At the DFT (PBEsol) level, the band of the Si-O stretch of O bonded to Hf and Si (mixed with the Hf-O stretch of O bonded to Hf and Si; one mode per cell) at the reacting site after the step O-HfI3* + H2S → O-HfI2(SH)* + HI (earlier: HfI4 binds at O-H and loses I as HI) on SiO2(101) (α-cristobalite, 4.9 single silanols/nm²) (1.6 nm² cell) (remark: not checked against measurements; the product may have lower forms) shows an IIR per cell (E ⊥ surface) of 170 km/mol.